First-principles data

At the DFT (PBEsol) level, Mo6Cu7 (R-3m) (under biaxial strain of +2% in the (0001) plane) shows a relative change in the (0001) interplanar spacing of -1.454 %.

According to DFT (PBEsol), Sc3In2N5 (R-3m) (+1.6% biaxial strain in the (0001) plane) has a relative change in the (0001) interplanar spacing of -0.827 %.

According to PBE+D3(BJ), Nb2O3Se (P3m1) (under biaxial strain of +1.5% in the (0001) plane) has a relative change in the (0001) interplanar spacing of -0.682 %.

According to DFT (PBEsol), MnCo3PbGa3 (R3) (under biaxial strain of +2% in the (0001) plane) has a relative change in the (0001) interplanar spacing of -2.651 %.

According to DFT (PBEsol), ordered In0.25Al0.75N (P3m1) (under biaxial strain of -1.5% in the (0001) plane) has a relative change in the (0001) interplanar spacing of 0.859 %.

At the DFT (PBE) level, ScInO3 (R3c) (under biaxial strain of -1.5% in the (0001) plane) shows a relative change in the (0001) interplanar spacing of 1.472 %.

According to DFT (PBEsol), In2NAs (P3m1) (under biaxial strain of -0.5% in the (0001) plane) has a relative change in the (0001) interplanar spacing of 0.338 %.

According to DFT (PBEsol), O3-NaScO2 (under biaxial strain of +1.5% in the (0001) plane) has a relative change in the (0001) interplanar spacing of -0.692 %.